- Ba2Ni2I [R-3m]: r2SCAN (remark: the magnetic order is undecided) magnetic moment 0.1 μ_B/atom